With r²SCAN, we obtain for Sr3TiNb2O10 (Cmcm) a highest Γ-point phonon frequency without LO–TO splitting of 845 cm⁻¹.